formula  symmetry  theory  result
BiPd₉Ti₂  P4/mmm, no. 123  r2SCAN  electric field gradient V_zz at Ti -0.30 ×10²¹ V/m²; η_Q(Ti) 0.00; absolute value of eQV_zz/h at the titanium nucleus 1.78 MHz; position of the highest-frequency peak in the titanium NQR spectrum 0.381 MHz; electric field gradient V_zz at Bi 8.39 ×10²¹ V/m²; η_Q(Bi) 0.00
Ba₆I₃PSb₂  C2/m, no. 12  r2SCAN+rVV10  electric field gradient V_zz at Sb 4.71 ×10²¹ V/m²; η_Q(Sb) 0.00; absolute value of eQV_zz/h at the antimony nucleus 61.8 MHz; position of the highest-frequency peak in the antimony NQR spectrum 18.5 MHz; electric field gradient V_zz at P 1.21 ×10²¹ V/m²; η_Q(P) 0.01
AgRbSnTe₃  P2₁/m, no. 11  r2SCAN+rVV10  electric field gradient V_zz at Sn -5.62 ×10²¹ V/m²; η_Q(Sn) 0.02
Cs2PtC2  P-3m1  r2SCAN  electric field gradient V_zz at Cs 11.4 ×10²¹ V/m²; η_Q(Cs) 0.00; absolute value of eQV_zz/h at the cesium nucleus 0.948 MHz; position of the highest-frequency peak in the cesium NQR spectrum 0.203 MHz; electric field gradient V_zz at C -4.55 ×10²¹ V/m²; η_Q(C) 0.00
Cu₃Si₂Y  C2/m, no. 12  r2SCAN  electric field gradient V_zz at Y 0.54 ×10²¹ V/m²; η_Q(Y) 0.13
Mg₈Pd₂Zn  Cm, no. 8  r2SCAN  electric field gradient V_zz at Zn 2.33 ×10²¹ V/m²; η_Q(Zn) 0.80; absolute value of eQV_zz/h at the zinc nucleus 6.88 MHz; position of the highest-frequency peak in the zinc NQR spectrum 1.88 MHz
Co₅Sc₂Si₂Sn  P4/mbm, no. 127  r2SCAN  electric field gradient V_zz at Sc 2.37 ×10²¹ V/m²; η_Q(Sc) 0.68; absolute value of eQV_zz/h at the scandium nucleus 12.6 MHz; position of the highest-frequency peak in the scandium NQR spectrum 2.57 MHz; electric field gradient V_zz at Sn 8.80 ×10²¹ V/m²; η_Q(Sn) 0.00
Lu₂O₆Pu  Immm, no. 71  r2SCAN+U  electric field gradient V_zz at Lu 7.07 ×10²¹ V/m²; η_Q(Lu) 0.71; absolute value of eQV_zz/h at the lutetium nucleus 596 MHz; position of the highest-frequency peak in the lutetium NQR spectrum 121 MHz